DFT results

With r²SCAN+rVV10 shifted to the HSE06 gap, we obtain for Na3CdSbSe4 (P2_1/c, no. 14) a direct absorption onset at α = 1 μm⁻¹ of 2.81 eV, a computed blueshift of the absorption onset from the bandgap of 0.23 eV, a direct absorption onset at α = 10 μm⁻¹ of 2.91 eV, a direct absorption coefficient at 589 nm of 0.00 per μm and an ideal PCE at 0.5 μm absorber thickness (direct transitions only) of 6.2 %.
Calculations on wadeite-type potassium tetrasilicate with r²SCAN shifted to the HSE06 gap yield a direct absorption onset at α = 1 μm⁻¹ of 7.92 eV, a computed blueshift of the absorption onset from the bandgap of 1.28 eV, a direct absorption onset at α = 10 μm⁻¹ of 8.89 eV, a direct absorption coefficient at 589 nm of 0.00 per μm and an ideal PCE at 0.5 μm absorber thickness (direct transitions only) of 0.0 %.
With r²SCAN+U+rVV10 shifted to the HSE06 gap, we obtain for Mg2VCl6 (C2/m, no. 12) a direct absorption onset at α = 1 μm⁻¹ of 4.82 eV, a computed blueshift of the absorption onset from the bandgap of 0.20 eV, a direct absorption onset at α = 10 μm⁻¹ of 7.15 eV, a direct absorption coefficient at 589 nm of 0.00 per μm and an ideal PCE at 0.5 μm absorber thickness (direct transitions only) of 0.0 %.
With r²SCAN+rVV10 shifted to the HSE06 gap, we obtain for TlAuH2Cl8 (P-1, no. 2) a direct absorption onset at α = 1 μm⁻¹ of 3.13 eV, a computed blueshift of the absorption onset from the bandgap of 0.26 eV, a direct absorption onset at α = 10 μm⁻¹ of 3.52 eV, a direct absorption coefficient at 589 nm of 0.00 per μm and an ideal PCE at 0.5 μm absorber thickness (direct transitions only) of 3.4 %.